Computed values

Task: estimate the RPBE at r2SCAN's lattice result for the F–C complex (F_i–C_i) in 4H-carborundum (4H structure, net charge -2, Cs-symmetric geometry) (remark: further local modes may be missing).
Answer: bond length r(C–C) in the defect center 1.449 Å and average distance between the defect F atom and 3 neighboring Si atoms 1.928 Å